When tetragonal GeGa$_{2}$Te$_{4}$ [I-4] is calculated with MS1, the formation energy is -0.15 eV per atom. We ran r2SCAN on monoclinic Ge$_{2}$PtS$_{2}$Te$_{2}$ [C2/m] (remark: doubtful: it includes the strain energy of another functional's geometry) and found that its formation energy is -0.30 eV per atom. We ran r2SCAN+D3(BJ) on cubic La$_{6}$CSb$_{2}$ [Fm-3m] and found that its formation energy is -0.71 eV per atom. We ran LDA on orthorhombic Cu$_{5}$AgZnO$_{8}$ [Immm] (remark: doubtful: it includes the strain energy of another functional's geometry) and found that its formation energy is -0.86 eV per atom. When orthorhombic Cs$_{2}$PdTe$_{2}$ [Immm] is calculated with rMS-RPBEl (remark: doubtful: it includes the strain energy of another functional's geometry), the formation energy is -0.84 eV per atom. When monoclinic Pb$_{3}$SnSSe$_{3}$ [Cm] is calculated with PBEsol (remark: doubtful: it relaxed to a cell whose proportions differ from the given one's by over 8%), the formation energy is -0.52 eV per atom. We ran BEEF-vdW on tetragonal HfIr$_{5}$Al$_{4}$ [P4/mmm] (remark: doubtful: it includes the strain energy of another functional's geometry) and found that its formation energy is -0.97 eV per atom. When triclinic ordered KInAs$_{0.75}$P$_{0.25}$ [P1] is calculated with PET-MAD-S 1.6+D3(BJ) (machine-learned potential), the formation energy is -0.58 eV per atom. When monoclinic ZrTaPtGe$_{2}$ [Cm] is calculated with r2SCAN+SOC (remark: doubtful: it includes the strain energy of another functional's geometry), the formation energy is -0.59 eV per atom. When Sb4SeTe5 [P2/m] is calculated with PET-OMat-S+D3(BJ) (machine-learned potential), the formation energy is -0.16 eV per atom. We ran HSE06 on tetragonal ordered Hf$_{0.6}$Ti$_{0.4}$N [I4/mmm] (remark: doubtful: it includes the strain energy of another functional's geometry) and found that its formation energy is -1.76 eV per atom. When monoclinic ordered Hg$_{0.2}$Zn$_{0.7}$Cd$_{0.1}$S$_{0.4}$Se$_{0.6}$ [Cm] is calculated with PET-OMAD-S (machine-learned potential), the formation energy is -0.58 eV per atom.